Calculated properties

formula, space group, system, theory, result
beta-gallium oxide, C2/m, "tin-for-gallium substitution (Sn_{Ga}), octahedrally coordinated Ga site, q = +1", PBEsol, Sn–O interatomic distance (3 closest O neighbours) 2.03 angstrom; k_stretch(Sn–O) for the 3 nearest O atoms 10.4 eV/Å²; Sn–O distance (4th nearest O atom) 2.08 angstrom; spring constant along the line from tin to the 4th closest oxygen atom 7.6 eV/Å²; Sn–O distance (5th to 6th nearest O atoms) 2.11 angstrom; Sn–O stretching force constant for the 5th to 6th nearest O atoms 6.0 eV/Å²
monoclinic hafnium oxide, -, "tin-for-hafnium substitution (Sn_{Hf}), neutral charge state", HSE06, Sn–O distance (4th nearest O atom) 2.11 angstrom; spring constant along the line from tin to the 4th closest oxygen atom 5.0 eV/Å²; Sn–O distance (5th nearest O atom) 2.13 angstrom; spring constant along the line from tin to the 5th closest oxygen atom 4.2 eV/Å²; Sn–O distance (6th nearest O atom) 2.19 angstrom; spring constant along the line from tin to the 6th closest oxygen atom 1.1 eV/Å²
rhombohedral indium gallium zinc oxide, R3m, "tin-for-indium substitution (Sn_{In}), ordered structure, +1 charge state", HSE06, Sn–O interatomic distance (6 closest O neighbours) 2.09 angstrom; k_stretch(Sn–O) for the 6 nearest O atoms 6.1 eV/Å²